First-principles data

[strained cells' stresses (r2SCAN)] Zn4SiO6 (P3), temperature: 300, bands: hse06, carriers: electrons, doping: 19: P-wave modulus M as provided to AMSET = 157 GPa